Calculated properties

HSE06 hybrid DFT run on oxygen vacancy with incorporated sulfur near the interface between amorphous HfO2 and the amorphous InGaZnO4 beneath it, depth in a-HfO2 = 5.7 Å, relative to interface 1 (remark: one site in one model; a lower structure may be missing; the defect moves or rebonds away from this site; includes a wider rearrangement of the stack; its depth differs with its charge; not checked against measurements) finished: binding energy (positive if bound) relative to a free S atom (charge +2 before and after) = 2.21 eV